First-principles data

Compound & Space group & Theory & Remark & Mixing enthalpy with respect to P4/nmm LaNi$_{2}$GeSb and P4/nmm NdNi$_{2}$GeSb [meV per atom] \\
\hline
LaNdNi4Ge2Sb2 & Imma & DFT (PBEsol) & doubtful & 1.383 \\